crystal & theory & remark & energy of the substitutional B above the most stable state of B there [eV] & energy of the interstitial B above the most stable state of B there [eV] \\
\hline
B diffusion in the Ru bulk & RPBE & the same calculation in r2SCAN missed its lab check & 1.10 & 0.00 \\